First-principles data

MgZrCo2 (Fm-3m) | EAM (force field) | longitudinal speed of sound in a polycrystal: 5.642 km/s | transverse speed of sound in a polycrystal: 2.639 km/s | elastic Debye temperature: 350.7 K
CdSrSSe (R3m) | HSE06 | calculated band gap: 2.61 eV
InSc2O (R-3m) | HSE06 | lowest optical phonon at the zone centre (negative if imaginary): 102.8 cm⁻¹
Li2BaGeS4 (I-42m) | PET-OMAD-S (machine-learned potential) | lowest optical phonon at the zone centre (negative if imaginary): 88.34 cm⁻¹
TiTa3C2Ge2 (P3m1) | r²SCAN | lattice constant a: 3.195 Å | lattice constant c: 12.61 Å | density: 11.32 g/cm³ | mean distance to the nearest neighbour: 2.309 Å
Nb3TaGa4O16 (C2), -2.4% uniaxial strain along [001] | r²SCAN (remark: doubtful) | hole mass (harmonic mean over directions): 1.661 m_e
Cr2VZr2N5 (R3m) | SevenNet-l3i5 (machine-learned potential) | formation energy: -0.99 eV per atom
HgCdS2 (Pna21) | B3LYP | calculated band gap: 1.55 eV
Fe6In2SnPb3 (Imm2) | r²SCAN (remark: not the ground state) | lattice constant a: 5.396 Å | lattice constant b: 9.279 Å | lattice constant c: 9.361 Å | density: 9.247 g/cm³ | mean distance to the nearest neighbour: 2.702 Å | shortest distance from In to its first shell of neighbours: 2.698 Å
Lu5SbBi4 (I4/m) | r²SCAN | density: 10.31 g/cm³ | mean distance to the nearest neighbour: 3.072 Å | lattice constant a: 9.773 Å | lattice constant c: 6.181 Å | mean distance from the Lu site to its 6 nearest neighbours: 3.091 Å
ZrGe2SSe5 (Cm) | HSE06+D3 | density: 4.989 g/cm³ | mean distance to the nearest neighbour: 2.493 Å | lattice constant a: 6.308 Å | lattice constant b: 10.98 Å | lattice constant c: 6.379 Å | β of the conventional cell: 92.17 °
Mg4Pd2Y3 (C2/m) | GGA-PBEsol | volume: 23.3 Å³ per atom